First-principles data

Task: estimate the LAK result for PbRb2Se2 in Ibam, No. 72 (remark: doubtful: it includes the strain energy of another functional's geometry).
Answer: formation energy -1.03 eV per atom

Task: estimate the DFT (LDA) result for BaCaIn2Rh4 in P2/m, No. 10 (remark: doubtful: it includes the strain energy of another functional's geometry).
Answer: formation energy -0.23 eV per atom

Task: estimate the vdW-DF-cx result for Al2LaY in P4/mmm, No. 123 (remark: doubtful: it includes the strain energy of another functional's geometry).
Answer: formation energy -0.42 eV per atom

Q: What does DFT-HSE06 give for GaIr4La2Si3 in P-4m2, No. 115?
A: The formation energy is -1.10 eV per atom.

Task: estimate the DFT (LDA) result for Ag3La2Pt3 in Amm2, No. 38.
Answer: formation energy -0.52 eV per atom

Task: estimate the RPA@r2SCAN result for ScHSSe in Cmc21.
Answer: formation energy -1.32 eV per atom

Task: estimate the RPA@r2SCAN result for SnSeTe in P21/m.
Answer: formation energy -0.23 eV per atom

Task: estimate the DFT (LDA) result for AlGaN2 in P3m1, No. 156 (P3m1 ordering, 25% unlike pairs) (remark: doubtful: it includes the strain energy of another functional's geometry).
Answer: formation energy -1.29 eV per atom

Q: What does vdW-DF-cx give for HfWO4 in I41md (remark: doubtful: it includes the strain energy of another functional's geometry)?
A: The formation energy is -2.72 eV per atom.

Q: What does PET-OMat-S (machine-learned potential) give for Ir5Nb2Ta2 in Immm, No. 71?
A: The formation energy is -0.53 eV per atom.

Task: estimate the DFT-PBEsol result for Bi2CsK4Li in P3m1, No. 156.
Answer: formation energy -0.35 eV per atom

Task: estimate the DFT-PBEsol result for Fe2NiW in P4/mmm, No. 123.
Answer: formation energy -0.04 eV per atom